Crystal  Case  Theory  Remark  Result
a shorted capacitor of polar (Pca21) Hf0.5Zr0.5O2 (001) between RuAl(110) electrodes  8 cation planes thick, ordered alloy, CsCl-type RuAl strained to fit the film, abrupt single-domain model, polarization counted from cubic fluorite, with 1/2 O removed and 1/2 N added for each outermost cation at its top interface, polarized away from the top interface  r2SCAN+rVV10  not checked against measurements  ΔΦ$_{Bn}$ (top interface, vs. stoichiometric interface) 0.00 eV
second intermediate in the aqueous cleavage of the Si-H bond of Si(SiH3)2F-H (a cluster model of silicon) by water (helped by H3PO4)  3 further explicit waters, etchant at 1 mol/L, associative path; at this point: adduct  B3LYP-D4/C-PCM  -  Si-H bond distance (bond to the leaving group) 1.484 Å; new Si–O bond length 2.041 Å; new bond–leaving group bond angle 85 degrees
reaction Ir(cod)(Cp)* → Ir(cyclo[CCHCHCHCH])(cod)* + H* on Ir(111) precovered with 5.6 NH per nm²  1.61 nm² cell, cod: 1,5-cyclooctadiene  rev-vdW-DF2  the layer has a lower arrangement that the search missed; the layer rearranges into a lower form than its reference; the search may have missed a lower arrangement of the layer  C-H bond length in the transition state (breaking bond) 1.50 Å; ν$_{imag}$ of the transition state (magnitude, slab frozen) 725 cm⁻¹; net Bader charge of the adsorbate at the transition state -0.12 e; ΔZPE‡ (forward) -0.17 eV
non-crystalline In–Ga–Zn oxide with [In]:[Ga]:[Zn] = 2:3:1  Ga atom (bonded to 5 O; 3.75 Å from the defect) at an O vacancy (charge 0; the missing O was bonded to 2 In, 1 Ga and 1 Zn; nearest metals Zn at 1.4 Å, In at 1.8 Å, In at 2.3 Å, Ga at 2.7 Å and Ga at 3.8 Å)  HSE06 on r2SCAN geometries  such values missed their lab check; a learned potential made the glass  ⁷¹Ga C_Q -12.7 MHz